Computed values

formula	method	remark	result
a-Se-Ge (12 at.% Ge, balance Se)	r2SCAN+rVV10	a learned potential made the glass; this method failed its lab check; its conductivities tend to be low	Allen-Feldman thermal conductivity (100 K) 0.117 W/(m K); Allen-Feldman thermal conductivity (150 K) 0.123 W/(m K); Allen-Feldman thermal conductivity (200 K) 0.125 W/(m K); Allen-Feldman thermal conductivity (250 K) 0.126 W/(m K); Allen-Feldman thermal conductivity (400 K) 0.128 W/(m K); Allen-Feldman thermal conductivity (500 K) 0.128 W/(m K)
a-Te-As-Ge (30 at.% As and 26 at.% Ge, balance Te)	r2SCAN+rVV10	a learned potential made the glass; this method failed its lab check; its conductivities tend to be low	Allen-Feldman thermal conductivity (100 K) 0.132 W/(m K); Allen-Feldman thermal conductivity (150 K) 0.138 W/(m K); Allen-Feldman thermal conductivity (200 K) 0.141 W/(m K); Allen-Feldman thermal conductivity (250 K) 0.142 W/(m K); Allen-Feldman thermal conductivity (400 K) 0.143 W/(m K); Allen-Feldman thermal conductivity (500 K) 0.144 W/(m K)
a-AlSiON (30.4 at.% Al, 11.8 at.% Si, 34.6 at.% O and 23.1 at.% N)	r2SCAN+rVV10	a learned potential made the glass; this method failed its lab check; its conductivities tend to be low	Allen-Feldman thermal conductivity (600 K) 1.76 W/(m K)
amorphous titanium lanthanum oxide (La/(Ti+La) = 0.32)	r2SCAN+rVV10	a learned potential made the glass; this method failed its lab check; its conductivities tend to be low	Allen-Feldman thermal conductivity (100 K) 0.438 W/(m K); Allen-Feldman thermal conductivity (150 K) 0.627 W/(m K); Allen-Feldman thermal conductivity (200 K) 0.766 W/(m K); Allen-Feldman thermal conductivity (250 K) 0.865 W/(m K); Allen-Feldman thermal conductivity (400 K) 1.03 W/(m K); Allen-Feldman thermal conductivity (500 K) 1.08 W/(m K)
amorphous Ta64Si30Te6 oxide	r2SCAN+rVV10	a learned potential made the glass; this method failed its lab check; its conductivities tend to be low	Allen-Feldman thermal conductivity (100 K) 0.325 W/(m K); Allen-Feldman thermal conductivity (150 K) 0.429 W/(m K); Allen-Feldman thermal conductivity (200 K) 0.504 W/(m K); Allen-Feldman thermal conductivity (250 K) 0.559 W/(m K); Allen-Feldman thermal conductivity (400 K) 0.661 W/(m K); Allen-Feldman thermal conductivity (500 K) 0.697 W/(m K)
amorphous Hf71Al16Ta8Zr5 oxide	r2SCAN+rVV10	a learned potential made the glass; this method failed its lab check; its conductivities tend to be low	Allen-Feldman thermal conductivity (100 K) 0.394 W/(m K); Allen-Feldman thermal conductivity (150 K) 0.552 W/(m K); Allen-Feldman thermal conductivity (200 K) 0.677 W/(m K); Allen-Feldman thermal conductivity (250 K) 0.771 W/(m K); Allen-Feldman thermal conductivity (400 K) 0.927 W/(m K); Allen-Feldman thermal conductivity (500 K) 0.976 W/(m K)
amorphous zirconium aluminum silicon hafnium oxide (Al/(Zr+Al+Si+Hf) = 0.22, Si/(Zr+Al+Si+Hf) = 0.08, Hf/(Zr+Al+Si+Hf) = 0.07)	r2SCAN+rVV10	a learned potential made the glass; this method failed its lab check; its conductivities tend to be low	Allen-Feldman thermal conductivity (600 K) 1.18 W/(m K)
a-HfSiON (27.9 at.% Hf, 10.3 at.% Si, 32.1 at.% O and 29.6 at.% N)	r2SCAN+rVV10	a learned potential made the glass; this method failed its lab check; its conductivities tend to be low	Allen-Feldman thermal conductivity (600 K) 0.892 W/(m K)
a-AlSiON (19.2 at.% Al, 19.2 at.% Si, 49.8 at.% O and 11.7 at.% N)	r2SCAN+rVV10	a learned potential made the glass; this method failed its lab check; its conductivities tend to be low	Allen-Feldman thermal conductivity (600 K) 1.43 W/(m K)
amorphous tin zinc indium germanium oxide (Zn/(Sn+Zn+In+Ge) = 0.39, In/(Sn+Zn+In+Ge) = 0.08, Ge/(Sn+Zn+In+Ge) = 0.06)	r2SCAN+rVV10	a learned potential made the glass; this method failed its lab check; its conductivities tend to be low	Allen-Feldman thermal conductivity (100 K) 0.454 W/(m K); Allen-Feldman thermal conductivity (150 K) 0.596 W/(m K); Allen-Feldman thermal conductivity (200 K) 0.692 W/(m K); Allen-Feldman thermal conductivity (250 K) 0.758 W/(m K); Allen-Feldman thermal conductivity (400 K) 0.861 W/(m K); Allen-Feldman thermal conductivity (500 K) 0.892 W/(m K)
a-Se-Ge (15 at.% Ge, balance Se)	r2SCAN+rVV10	a learned potential made the glass; this method failed its lab check; its conductivities tend to be low	Allen-Feldman thermal conductivity (100 K) 0.120 W/(m K); Allen-Feldman thermal conductivity (150 K) 0.126 W/(m K); Allen-Feldman thermal conductivity (200 K) 0.129 W/(m K); Allen-Feldman thermal conductivity (250 K) 0.130 W/(m K); Allen-Feldman thermal conductivity (400 K) 0.132 W/(m K); Allen-Feldman thermal conductivity (500 K) 0.132 W/(m K)
a-Se-Te-Ge (30 at.% Te and 23 at.% Ge, balance Se)	r2SCAN+rVV10	a learned potential made the glass; this method failed its lab check; its conductivities tend to be low	Allen-Feldman thermal conductivity (600 K) 0.128 W/(m K)
amorphous In60Sn24Si16 oxide	r2SCAN+rVV10	a learned potential made the glass; this method failed its lab check; its conductivities tend to be low	Allen-Feldman thermal conductivity (600 K) 0.771 W/(m K)
amorphous hafnium zirconium lanthanum niobium oxide (Zr/(Hf+Zr+La+Nb) = 0.29, La/(Hf+Zr+La+Nb) = 0.21, Nb/(Hf+Zr+La+Nb) = 0.19)	r2SCAN+rVV10	a learned potential made the glass; this method failed its lab check; its conductivities tend to be low	Allen-Feldman thermal conductivity (600 K) 0.951 W/(m K)
amorphous Si90Al10 oxynitride with 90% N	r2SCAN+rVV10	a learned potential made the glass; this method failed its lab check; its conductivities tend to be low	Allen-Feldman thermal conductivity (600 K) 1.81 W/(m K)
amorphous aluminum hafnium niobium oxide (Hf/(Al+Hf+Nb) = 0.2, Nb/(Al+Hf+Nb) = 0.12)	r2SCAN+rVV10	a learned potential made the glass; this method failed its lab check; its conductivities tend to be low	Allen-Feldman thermal conductivity (100 K) 0.429 W/(m K); Allen-Feldman thermal conductivity (150 K) 0.669 W/(m K); Allen-Feldman thermal conductivity (200 K) 0.858 W/(m K); Allen-Feldman thermal conductivity (250 K) 1.00 W/(m K); Allen-Feldman thermal conductivity (400 K) 1.24 W/(m K); Allen-Feldman thermal conductivity (500 K) 1.32 W/(m K)